{"formula": "Nb5S2", "sg": "P-1, No. 2", "case": "neutral V_{S} defect, Nb-rich limit, 28-atom supercell", "xc": "DFT-PBEsol", "defect formation energy [eV]": 1.25}
{"formula": "Na4UO5", "sg": "I4/m", "case": "(001) surface, 4.6 Å film", "xc": "DFT (r2SCAN)", "ionization energy [eV]": 4.54}
{"formula": "Al4CuNi2Co", "sg": "P4mm, No. 99", "case": "neutral V_{Cu} defect, supercell of 32 atoms", "xc": "DFT-PBEsol", "density of states within about 0.4 eV of the Fermi level [states/eV per atom]": 0.410, "spin polarisation near the Fermi level [%]": 5.14, "largest spin moment on one atom [μB]": 0.457}
{"formula": "NiPt5Ge3", "sg": "Amm2, No. 38", "xc": "DFT (r2SCAN)", "lattice constant a [Å]": 3.576, "lattice constant b [Å]": 11.52, "lattice constant c [Å]": 6.523, "density [g/cm³]": 15.47, "mean distance to the nearest neighbour [Å]": 2.449, "shortest distance between two atoms [Å]": 2.385}
{"formula": "CsSnBi", "sg": "P63mc", "xc": "PET-MAD-S 1.6 (machine-learned potential)", "elastic constant C44 [GPa]": 12.69, "Poisson's ratio (Hill average)": 0.249, "longitudinal speed of sound in a polycrystal [km/s]": 2.366, "transverse speed of sound in a polycrystal [km/s]": 1.368, "elastic Debye temperature [K]": 127.9}
{"formula": "CdSc2Se4", "sg": "I4_1/amd, No. 141", "case": "Ti_{Sc} defect, 1 out of 8", "xc": "hybrid DFT (HSE06)", "remark": "doubtful", "net spin moment of the cell [μB]": 1}
{"formula": "Hg3STe2", "sg": "Cmc21", "case": "(010) surface, 11.5 Å film", "xc": "HISS", "calculated smallest direct gap [eV]": 1.373}
{"formula": "Na2TcI6", "sg": "R-3", "case": "Br substituting for I, 1 in 24", "xc": "r²SCAN+rVV10", "lattice constant a [Å]": 7.482, "lattice constant c [Å]": 18.79, "mean distance from the doped site to its 3 nearest neighbours [Å]": 2.791, "change in volume per atom [%]": -0.807}
{"formula": "IrMg3Ca2", "sg": "P6_3/mmc, No. 194", "xc": "DFT (r2SCAN)", "density of states within about 0.4 eV of the Fermi level [states/eV per atom]": 0.555}
{"formula": "FeIr2Ni8", "sg": "C2/m", "xc": "DFT (r2SCAN)", "remark": "doubtful", "bulk modulus [GPa]": 235}
{"formula": "Sn4Rh", "sg": "C2/m, No. 12", "case": "neutral Rh_{Sn} defect, Rh-rich limit, 30-atom supercell", "xc": "DFT-PBEsol", "remark": "doubtful: the cell, or its vacuum, may be too small for this result", "defect formation energy [eV]": 0.47}
{"formula": "magnesium tetraboride", "sg": "Pnma, No. 62", "case": "Sc_{Mg} defect, 1 out of 8", "xc": "optB88-vdW", "remark": "doubtful: it includes the strain energy of another functional's geometry", "substitution energy [eV]": -0.88}
{"formula": "Sn4InAl3Ba4H4", "sg": "P3m1, No. 156", "xc": "hybrid DFT (HSE06)", "energy of formation [eV/atom]": -0.57}
{"formula": "ordered Sb2Se1.5Te1.5", "sg": "Cm, No. 8", "case": "As_{Te} defect (site 2 of 3), 1 out of 9", "xc": "rVV10", "calculated gap between filled and empty levels [eV]": 0.000}
{"formula": "SnPbSTe", "sg": "Cm, No. 8", "case": "(010) surface plane, slab thickness = 8.6 Å", "xc": "HISS", "calculated smallest direct gap [eV]": 1.597}
{"formula": "Zn2AuZr", "sg": "Fm-3m, No. 225", "case": "(110) surface plane, slab thickness = 4.5 Å", "xc": "optB88-vdW", "work function [eV]": 4.29}